Calculations on aqueous [TiCl(OH)3(H2O)2]⁻ (distorted octahedral, doublet) with B3LYP-D4/C-PCM with no outer waters yield a r(Ti–Cl) of 2.474 angstrom, a shortest titanium–hydroxide bond length of 1.914 angstrom, a maximum Ti–OH bond distance of 1.990 angstrom, a shortest Ti–O(water) distance of 2.265 angstrom and a maximum Ti–O(water) bond length of 2.593 angstrom.
Calculations on [TiCl(OH)<sub>2</sub>(H<sub>2</sub>O)<sub>3</sub>] in water (six-coordinate octahedral, total spin 1/2) with B3LYP-D4/C-PCM with no outer waters yield a r(Ti–Cl) of 2.532 angstrom, a shortest titanium–hydroxide bond length of 1.876 angstrom, a maximum Ti–OH bond distance of 1.940 angstrom, a shortest Ti–O(water) distance of 2.166 angstrom and a maximum Ti–O(water) bond length of 2.283 angstrom.